{"formula": "Hf2CoSn3", "sg": "Cmmm", "xc": "PBEsol", "Debye characteristic temperature from elastic data [K]": 215.0}
{"formula": "In3Ga2P4As", "sg": "Imm2, orthorhombic", "xc": "SevenNet-0 (machine-learned potential)", "Debye characteristic temperature from elastic data [K]": 275.3}
{"formula": "ZrMo3CN3", "sg": "Amm2, orthorhombic", "xc": "PBEsol", "Debye characteristic temperature from elastic data [K]": 538.6}
{"formula": "Ni2CuIn", "sg": "I4/mmm, tetragonal", "xc": "PBEsol", "Debye characteristic temperature from elastic data [K]": 359.6}